Al1 B1 N3 Sc1 [No. 156]; PBEsol; average volume per atom 8.3 Å³/atom